1. thermally activated ALD of molybdenum on Mo(110) with [Mo(η6-PhEt)2] in the first half-cycle and N2H4 in the second, doses: 10 Pa for 2 s then 100 Pa for 10 s, with 5 s purges, PhEt: ethylbenzene: a mean-field microkinetic model on r²SCAN+rVV10//rev-vdW-DF2 (worse than guessing on published processes) (remark: this model missed its lab check; the model has no sink for the precursor's carbon, so any that stays limits growth; saturation is unsure, as dense layers rebuild the surface; no growth of Mo, with solid MoN favoured; that may be false, as this functional puts deposition too far uphill) net Mo loading per cycle at T = 400 °C 0.00 atoms/nm²